Q: What does r2SCAN+rVV10 give for BaCuSi2O6 (Chinese purple) (P4/mmm)?
A: The largest local moment is 0.67 μ_B, the spontaneous magnetization is 0.00 T and the energy by which FM order is favored over the best competing order is -8.3 meV per magnetic atom.

Task: estimate the r2SCAN+rVV10 result for PbBiTe2Br (Pnma).
Answer: density 7.05 g/cc, energy above the convex hull of competing phases 91 meV per atom and atomization energy per atom 2.89 eV per atom

Q: What does r2SCAN+rVV10 give for Pb3HgBr6 (C2/m)?
A: The density is 6.90 g/cc, the energy above the convex hull of competing phases is 41 meV per atom and the atomization energy per atom is 2.80 eV per atom.

Q: What does DFT-r2SCAN give for YMnAsO (P4/nmm)?
A: The frozen-geometry energy gain of ferromagnetic over antiparallel order is -513.1 meV per magnetic atom, the shift in FM stabilisation energy relative to antiparallel order for each 1% of volume expansion is 3.50 meV per magnetic atom and the moment magnitude with parallel spin alignment relative to that with antiparallel alignment is 1.00.

Q: What does DFT-r2SCAN give for AgMnTe2 (Pna21)?
A: The volume is 30.8 Å^3/atom.

In the lab, YScO3 (Pnma) shows a density of 4.931 g/cm³ (perovskite, from unit-cell volume).
Q: What does DFT-r2SCAN give for YScO3 (Pnma)?
A: The density is 4.93 g/cc, the energy above the convex hull of competing phases is 15 meV per atom and the atomization energy per atom is 7.19 eV per atom.

Q: What does r2SCAN+rVV10 give for AgInTe2 (silver indium ditelluride) (P-4m2)?
A: The G-modulus is 13 GPa and the tensile modulus is 37 GPa.

Q: What does r2SCAN, of the electrons alone give for BaLa2Th2O8 (R-3m)?
A: The optical index n is 2.089 and the birefringence Δn is 0.012.

Q: What does PBEsol+U+V give for WBI2Cl4 (Pmma) (element: W)?
A: The average linear-response Hubbard U is 2.98 eV, the average metal–ligand intersite Hubbard V from linear response is 0.14 eV and the d-projected weight at the valence-band maximum (VBM) within PBEsol+U+V is 42 %.

Q: What does DFT-PBE give for ordered BiBr0.5Cl2.5 (P21/m)?
A: The ΔE_f is -0.96 eV per atom.

Q: What does vdW-DF-cx give for RhTeI (P63mc)?
A: The calculated E_g (direct) is 0.68 eV.

Task: estimate the DFT-r2SCAN result for Cd2B2O5 (cadmium pyroborate) (P-1).
Answer: bulk modulus K 110 GPa

Q: What does DFT-r2SCAN give for Li8Bi2O7 (Cm)?
A: The density is 4.80 g/cc, the energy above the convex hull of competing phases is 39 meV per atom and the atomization energy per atom is 3.96 eV per atom.

Task: estimate the r2SCAN+U result for MnFeF4 (Pm).
Answer: ΔE_f -2.70 eV per atom

Q: What does DFT-r2SCAN give for CsCaCo4P4 (P4/mmm) (remark: the magnetic order is undecided)?
A: The largest local moment is 0.46 μ_B, the spontaneous magnetization is 0.11 T, the spin polarization ratio at the Fermi energy (absolute value) is 20 % and the energy by which FM order is favored over the best competing order is 0.0 meV per magnetic atom.

Q: What does DD-r2SCANH give for MgSiO2(OH)2 (P21/c)?
A: The minimum direct energy gap less the fundamental gap with the dielectric-dependent hybrid DD-r²SCANH is 0.00 eV.

Q: What does r2SCAN+D4 give for PH2F3 (P1)?
A: The calculated E_g (direct) is 6.94 eV.

Task: estimate the r2SCAN+U result for Co2CrAsO6 (R3).
Answer: total magnetic moment per atom 0.30 μB/atom

Task: estimate the DFT-r2SCAN result for Li3NdAs2 (P-3m1) (remark: 4f moments left out).
Answer: total magnetic moment per atom 0.00 μB/atom

Q: What does r2SCAN+U+rVV10 give for NiMn12Cl21F5 (P1)?
A: The ΔE_f is -1.81 eV per atom.

Task: estimate the DD-RSH-CAM with spin-orbit coupling result for Lu3GaO6 (Cmc21).
Answer: calculated minimum direct energy gap less the fundamental gap with the dielectric-dependent range-separated hybrid DD-RSH-CAM 0.09 eV

Q: What does r2SCAN+U give for monoclinic erbium nickelate?
A: The density is 8.78 g/cc and the energy above the convex hull of competing phases is -21 meV per atom.

Task: estimate the DFT-PBE result for Ru2ZrGe (Fm-3m).
Answer: ΔE_f -0.59 eV per atom

Q: What does DFT-r2SCAN give for TlNpO3 (Pm-3m)?
A: The total magnetic moment per atom is 0.00 μB/atom.

Task: estimate the r2SCAN+U result for Na2NiF5 (Immm).
Answer: total magnetic moment per atom 0.00 μB/atom

Q: What does DFT-r2SCAN give for Mn4TaS8 (P3m1)?
A: The density is 4.48 g/cc, the energy above the convex hull of competing phases is 91 meV per atom, the atomization energy per atom is 4.32 eV per atom and the density of states at the Fermi level is 0.31 per eV per atom.

Q: What does DFT-r2SCAN give for BaHg2CoO5 (I4/mcm)?
A: The ΔE_f is -1.08 eV per atom.

Q: What does DFT-HSE06 give for TlLaO2 (R-3m)?
A: The calculated bandgap is 2.84 eV.

Q: What does r2SCAN+rVV10 give for Sb2Te2S (Pm)?
A: The volume is 31.6 Å^3/atom.

Q: What does DFT-r2SCAN give for SrLa4PtSi4 (Cmcm)?
A: The density is 6.01 g/cc, the atomization energy per atom is 5.02 eV per atom and the density of states at the Fermi level is 0.531 per eV per atom.

Task: estimate the DFT-PBE result for half-Heusler HfIrAs (F-43m).
Answer: density 12.78 g/cc, energy above the convex hull of competing phases -24 meV per atom, atomization energy per atom 6.43 eV per atom and density of states at the Fermi level 0.02 per eV per atom

Q: What does DFT-r2SCAN give for Na4Mn4P3N (C2/m)?
A: The largest local moment is 3.41 μ_B, the spontaneous magnetization is 0.00 T and the energy by which FM order is favored over the best competing order is -573 meV per magnetic atom.